First-principles data

[r2SCAN] HfMoN2 (P-6m2), neutral vacancy on the molybdenum sublattice (VMo), 32-atom host supercell: density of states within about 0.4 eV of the Fermi energy = 0.433 states/eV per atom
[SCAN] C15 HfFe2 (Fd-3m), neutral Hf vacancy, 24-atom cell: density of states within about 0.4 eV of the Fermi energy = 0.695 states/eV per atom, spin polarization near the Fermi level = -28.55 %, total spin magnetic moment of the cell = 29.03 μ_B, largest on-site spin moment = 2.392 μ_B
[r2SCAN] Ti2ZrNbSi8 (Cm), As substituting for Si (site 3 of 6), 1 in 32: density of states within about 0.4 eV of the Fermi energy = 0.351 states/eV per atom
[PBEsol] Cd4Te3S (Pm-3m) (remark: doubtful): density of states within about 0.4 eV of the Fermi energy = 0.305 states/eV per atom